Computed values

Q: What does RPBE give for Sr2ZrNbO6 [P4/mmm] (remark: doubtful: it includes the strain energy of another functional's geometry)?
A: The formation energy per atom is -2.86 eV atom⁻¹.

Task: estimate the SevenNet-l3i5 (machine-learned potential) result for Co3Pb2S2 [R-3m] (remark: without LO-TO splitting).
Answer: highest optical phonon frequency at Γ 389 cm-1